Simulation summary

When Mn substituting for Cu at the coincidence interface of Al-terminated θ-CuAl2(001) with N-terminated WC-type TaN(0001) (substituting on the most compressed Cu site, one solute atom per 1.08 nm², matched at 3:15 surface cells, rotated by 15°, TaN strained by 0.1% and -3.7%) is calculated with r²SCAN (remark: not checked against measurements; an idealized interface, with no sites tried inside the TaN), the segregation energy from a substitutional site in bulk CuAl2 (negative if bound) is 0.25 eV.
We ran r²SCAN on Zn substituting for Al at the (211) twin boundary in θ-CuAl2 (substituting for Al 1.3 Å from the boundary plane, one solute atom per 0.74 nm²) (remark: not checked against measurements) and found that its segregation energy from a substitutional site in bulk CuAl2 (negative if bound) is -0.21 eV.
When cobalt substituting for copper at the coincidence interface between Al-terminated θ-CuAl$_{2}$(001) and O-terminated α-quartz SiO$_{2}$(0001) (one solute atom per 1.08 nm², matched at 3:5 surface cells, rotated by 15°, SiO2 strained by 3.5% and -0.4%) is calculated with r²SCAN (remark: not checked against measurements; an idealized interface, with no sites tried inside the SiO2; the partner has distorted), the segregation energy from a substitutional site in bulk CuAl2 (negative if bound) (most stable site) is -0.44 eV.